Simulation summary

trigonal Al₃PAsSb (space group P3m1), neutral Sb vacancy defect, 24-atom cell by r²SCAN (remark: doubtful) => net spin magnetic moment per cell 1 μ_B
tetragonal ordered Mg₀.₅Zn₀.₅Te (space group P-4m2), Ga substitutional on Zn, 1 in 8 by GGA-PBEsol (remark: doubtful: the moment doesn't fit the electron count, so bands are partly filled on this k-mesh) => net spin magnetic moment per cell 0.726 μ_B, maximum local spin moment 0.156 μ_B
monoclinic YLuTa₂O₈ (space group P2), neutral Li interstitial defect, 24-atom cell by GGA-PBE => net spin magnetic moment per cell 1 μ_B, maximum local spin moment 0.364 μ_B
WSTe, Sb substituting for Te in a sheet, 14.3% Sb by HSE06 (remark: doubtful) => net spin magnetic moment per cell 0.500 μ_B, maximum local spin moment 0.090 μ_B
AlN (space group F-43m), Cd substituting for Al, 1 in 16 by GGA-PBEsol => net spin magnetic moment per cell 1 μ_B, maximum local spin moment 0.109 μ_B
elpasolite Cs2NaYF6 (space group Fm-3m), Zr substituting for Y, 1 in 4 by GGA-PBEsol => net spin magnetic moment per cell 0.999 μ_B, maximum local spin moment 0.721 μ_B
B20 CoSi (space group P2₁3), Al substitutional on Si, 25% Al by GGA-PBE => net spin magnetic moment per cell 0.972 μ_B, maximum local spin moment 0.259 μ_B
trigonal ordered Ga₀.₅Al₀.₅As (space group P3m1), neutral Al vacancy defect (site 2 of 3), 48-atom cell by GGA-PBEsol (remark: doubtful: the moment doesn't fit the electron count, so bands are partly filled on this k-mesh) => net spin magnetic moment per cell 0.772 μ_B, maximum local spin moment 0.104 μ_B
trigonal ordered Ga₀.₃₇₅Al₀.₆₂₅P (space group P3m1), Si substitutional on P (next to 2 Al and 2 Ga), 1 in 16 by PBE+D3 (remark: doubtful: the moment doesn't fit the electron count, so bands are partly filled on this k-mesh) => net spin magnetic moment per cell 0.554 μ_B, maximum local spin moment 0.217 μ_B
triclinic GeSiN₂O (space group P1), neutral N vacancy defect (next to 2 Ge and 1 Si), 30-atom cell by GGA-PBEsol (remark: doubtful: it relaxed to a cell whose proportions differ from the given one's by over 8%) => net spin magnetic moment per cell 1 μ_B, maximum local spin moment 0.272 μ_B
rhombohedral GaAlO₃ (space group R32), Ge substitutional on Ga, 12.5% Ge by GGA-PBE => net spin magnetic moment per cell 0.926 μ_B, maximum local spin moment 0.244 μ_B
2H-MoTe2 (space group P63/mmc), Fe substituting for Mo, under +2% of biaxial strain in the (0001) plane, 1 in 8 by rev-vdW-DF2 (remark: doubtful: the moment doesn't fit the electron count, so bands are partly filled on this k-mesh) => net spin magnetic moment per cell 1.56 μ_B, maximum local spin moment 1.581 μ_B
trigonal ordered MoS₀.₅Se₁.₅ (space group P3m1), Sb substitutional on Se (site 2 of 3), 1 in 12 by PBE+D3(BJ) (remark: doubtful) => net spin magnetic moment per cell 0.269 μ_B, maximum local spin moment 0.041 μ_B
monoclinic Hf₃ZrSe₅Te₃ (space group Pm), Cl substitutional on Se (site 2 of 5), 1 in 10 by GGA-PBE (remark: doubtful) => net spin magnetic moment per cell 0.000 μ_B, maximum local spin moment 0.000 μ_B
trigonal ordered Cd₀.₅Hg₀.₅S (space group P3m1), As substitutional on S (next to 1 Cd and 3 Hg), 1 in 18 by B3LYP => net spin magnetic moment per cell 1 μ_B, maximum local spin moment 0.165 μ_B
hexagonal Ca₄Sb₂Se (space group P-6m2), Sn substitutional on Sb, 25% Sn by GGA-PBEsol => net spin magnetic moment per cell 1 μ_B, maximum local spin moment 0.123 μ_B
tetragonal HfZrGe₂O₈ (space group I-4), neutral Ge vacancy defect (site 2 of 2), 24-atom cell by GGA-PBE => net spin magnetic moment per cell 3.999 μ_B, maximum local spin moment 0.589 μ_B
tetragonal KLiTe (space group P4/nmm), neutral Li antisite on the Te site, under +1.5% of biaxial strain in the (001) plane, 24-atom cell by rSCAN => net spin magnetic moment per cell 1 μ_B, maximum local spin moment 0.056 μ_B
tetragonal Hf₂ZrTiO₈ (space group P-4m2), P substitutional on O (next to 2 Hf and 1 Ti), 1 in 16 by HSEsol (remark: doubtful) => net spin magnetic moment per cell 0.500 μ_B, maximum local spin moment 0.149 μ_B
MgHgI4 (space group P21/m), neutral I vacancy (site 3 of 4), 24-atom cell by PBE+D3(BJ) (remark: doubtful) => net spin magnetic moment per cell 0.119 μ_B, maximum local spin moment 0.029 μ_B
Cd2HgZn2S5 (space group R3m), Cu substituting for Zn (site 2 of 2), 1 in 8 by r²SCAN+D3(BJ) (remark: doubtful: the moment doesn't fit the electron count, so bands are partly filled on this k-mesh) => net spin magnetic moment per cell 0.900 μ_B, maximum local spin moment 0.378 μ_B
stishovite (SiO2) (space group P42/mnm), P substituting for O, 1 in 16 by GGA-PBEsol => net spin magnetic moment per cell 0.999 μ_B, maximum local spin moment 0.399 μ_B
BAs, C substitutional on As in a sheet, 1 in 16 by r²SCAN (remark: doubtful) => net spin magnetic moment per cell 1 μ_B
tetragonal ordered Ge₀.₅Si₂.₅N₄ (space group I-4), Sb substitutional on Si (site 2 of 2), 1 in 10 by LDA (remark: doubtful) => net spin magnetic moment per cell 0.407 μ_B, maximum local spin moment 0.086 μ_B
trigonal Cs₂PtC₂ (space group P-3m1), Au substitutional on Pt, 1 in 6 by GGA-PBE (remark: doubtful) => net spin magnetic moment per cell 0.000 μ_B, maximum local spin moment 0.000 μ_B
monoclinic ordered Ga₀.₆Al₀.₄As (space group Cm), neutral As vacancy defect (site 2 of 3), 30-atom cell by GGA-PBE (remark: doubtful) => net spin magnetic moment per cell 0.106 μ_B, maximum local spin moment 0.006 μ_B
KS (space group P-62m), Br substituting for S (site 2 of 2), 8.33% Br by r²SCAN (remark: doubtful: the run may have ended in a false, metastable or unconverged electronic or spin state) => net spin magnetic moment per cell 0.000 μ_B, maximum local spin moment 0.002 μ_B
trigonal InAl₂P₂As (space group P3m1), Si substitutional on As, 1 in 9 by GGA-PBE (remark: doubtful) => net spin magnetic moment per cell 0.328 μ_B, maximum local spin moment 0.028 μ_B
monoclinic ordered Hf₀.₅Ti₀.₅S₂ (space group Pc), P substitutional on S (site 4 of 4), 1 in 16 by GGA-PBEsol (remark: doubtful: the moment doesn't fit the electron count, so bands are partly filled on this k-mesh) => net spin magnetic moment per cell 0.741 μ_B, maximum local spin moment 0.129 μ_B
Mg3Zn2O5 (space group R-3m), F substituting for O (next to 6 Mg), 20% F by r²SCAN+D3(BJ) (remark: doubtful) => net spin magnetic moment per cell 0.100 μ_B, maximum local spin moment 0.021 μ_B
cubic K₂TaNbO₆ (space group Fm-3m), neutral Ta vacancy defect, 40-atom cell by r²SCAN => net spin magnetic moment per cell 4.996 μ_B, maximum local spin moment 0.521 μ_B
Ga2SeS (space group R3m), Cl substituting for S (site 1 of 2), 1 in 8 by PBEsol+D3 (remark: doubtful: the moment doesn't fit the electron count, so bands are partly filled on this k-mesh) => net spin magnetic moment per cell 0.595 μ_B, maximum local spin moment 0.033 μ_B